## F-for-O substitution in the TiN(001)/a-Ta2O5/TiN(001) stack (excess O: 5.2 nm⁻²), 2.0 Å from the terminating plane of the electrode at interface 1, local bonding 1 Ta + 1 Ti, density per area 8.6×10¹³ cm⁻²
PBEsol results
remark: one site in one model; only its sign was checked against measurements
electron barrier shift (positive for an increase in effective work function): -0.05 eV